Simulation summary

Mn3Pt5 (P2/m), +1% biaxial strain in the (001) plane, other dimensions held by HISS → DOS within ~0.4 eV of EF 0.333 states/eV per atom, largest atomic spin magnetic moment 4.432 μB
Co3Al2Si (P4/mmm), spins alternating (110) planes by r2SCAN → DOS within ~0.4 eV of EF 0.500 states/eV per atom, largest atomic spin magnetic moment 0.711 μB, ΔE vs. the FM-initialized calculation 62.55 meV per Co atom
Mg3Pb4S7 (R-3m) by SOGGA → DOS within ~0.4 eV of EF 0.043 states/eV per atom
NbWRu2Ni4Si10 (C2), at 3 GPa by r2SCAN → DOS within ~0.4 eV of EF 0.243 states/eV per atom
InB5N4P2 (P-6m2) by LDA → DOS within ~0.4 eV of EF 0.146 states/eV per atom
Ir4CuNi3 (P-1) by r2SCAN → DOS within ~0.4 eV of EF 1.226 states/eV per atom, total energy with respect to the Fmm2-ordered phase -1.540 meV atom⁻¹
copper aluminate spinel, [111] axis strained uniaxially by +1% by TM → DOS within ~0.4 eV of EF 0.427 states/eV per atom, spin polarization near the Fermi level -86.32 %, largest atomic spin magnetic moment 0.659 μB
TaSn3S7Te (P3m1) by r²SCAN+D3(BJ) → DOS within ~0.4 eV of EF 0.316 states/eV per atom
HfMo3Se2Te6 (P3m1) by HSE06 → DOS within ~0.4 eV of EF 0.128 states/eV per atom
Pd9NiAg2 (P4/mmm), -3% (001) biaxial strain, out-of-plane dimension fixed by PBEsol+SOC → DOS within ~0.4 eV of EF 1.197 states/eV per atom, largest single-atom μ_orb (magnitude) 0.078 μB
CaY2Au2AgIn3 (Cm) by HISS → DOS within ~0.4 eV of EF 0.358 states/eV per atom
MnPtTe (R3m), -1.5% uniaxial strain along [1-100], other dimensions held by r2SCAN → DOS within ~0.4 eV of EF 0.171 states/eV per atom, largest atomic spin magnetic moment 4.278 μB
RuFe2AlC (P4/mmm), parallel spin configuration by PBEsol → DOS within ~0.4 eV of EF 0.851 states/eV per atom, spin polarization near the Fermi level -41.89 %, largest atomic spin magnetic moment 1.444 μB
Sr2Fe3O5 (Cmmm), spins ferromagnetic by SOGGA11 → DOS within ~0.4 eV of EF 0.658 states/eV per atom, spin polarization near the Fermi level -63.99 %, largest atomic spin magnetic moment 2.979 μB
Hf2Ta3Si4 (P21/c) by r²SCAN+SOC → DOS within ~0.4 eV of EF 0.319 states/eV per atom
NiIn5 (I4/mcm) by HSE06 → DOS within ~0.4 eV of EF 0.276 states/eV per atom
Zr8C4O (P-4m2), +1.5% (001) biaxial strain, out-of-plane dimension fixed by LDA → DOS within ~0.4 eV of EF 0.576 states/eV per atom
La2CuO4 (Cmce), +3% biaxial strain in the (001) plane by PBEsol → DOS within ~0.4 eV of EF 0.146 states/eV per atom, strain energy per atom 14.49 meV atom⁻¹, ⟨σ∥⟩ (tension positive) 5.742 GPa
Ba2CoOsO6 (P4/mmm), ordered, space group P4/mmm, 67% unlike pairs by MVS → DOS within ~0.4 eV of EF 0.397 states/eV per atom, spin polarization near the Fermi level 11.98 %, largest atomic spin magnetic moment 3.023 μB
TaNbMn (Imma), FM ordering by PBEsol → DOS within ~0.4 eV of EF 0.977 states/eV per atom, spin polarization near the Fermi level 13.67 %, largest atomic spin magnetic moment 0.836 μB
Nb3Mn5Co3Ga (P3m1) by PBEsol → DOS within ~0.4 eV of EF 1.198 states/eV per atom, isotropic shear modulus μ (Hill approximation) 95.56 GPa, Young's modulus (Voigt–Reuss–Hill average) 255.0 GPa, C11 401.5 GPa, C12 186.5 GPa, C13 184.1 GPa
Au2Sn3Pb (Pn-3m) by r2SCAN (remark: doubtful) → DOS within ~0.4 eV of EF 0.545 states/eV per atom
SrMoO3 (Imma), +1.6% biaxial strain in the (001) plane by PBEsol → DOS within ~0.4 eV of EF 0.375 states/eV per atom, strain energy per atom 5.835 meV atom⁻¹, ⟨σ∥⟩ (tension positive) 4.694 GPa
η′-Cu6Sn5 by HSE06 → DOS within ~0.4 eV of EF 0.268 states/eV per atom
ZrSn3S7Te (P3m1) by rev-vdW-DF2 → DOS within ~0.4 eV of EF 0.216 states/eV per atom
Ag9Cu3Sn4 (Pm), -1.5% equibiaxial strain in (010) by LDA → DOS within ~0.4 eV of EF 0.245 states/eV per atom
TaVZr2Se8 (P-1) by SCAN+rVV10 → DOS within ~0.4 eV of EF 0.332 states/eV per atom, spin polarization near the Fermi level 69.95 %, largest atomic spin magnetic moment 1.890 μB
TiCu3Al8 (C222), 12 GPa by PBEsol → DOS within ~0.4 eV of EF 0.381 states/eV per atom
Fe7Si2O12 (C2/c) by PBEsol+SOC → DOS within ~0.4 eV of EF 0.686 states/eV per atom, largest atomic spin magnetic moment 3.585 μB, largest single-atom μ_orb (magnitude) 0.061 μB
ordered Hf0.2Ti0.8SeTe (P3m1) by r²SCAN+rVV10 → DOS within ~0.4 eV of EF 0.419 states/eV per atom
Cr5B3 (I4/mcm) by HSE06 → DOS within ~0.4 eV of EF 0.518 states/eV per atom
Fe3CoPtNi7 (Pmmm), +1% equibiaxial strain in (001) by HSE06 → DOS within ~0.4 eV of EF 0.203 states/eV per atom, spin polarization near the Fermi level -5.62 %, largest atomic spin magnetic moment 3.528 μB, strain energy per atom 1.644 meV atom⁻¹, ⟨σ∥⟩ (tension positive) 2.128 GPa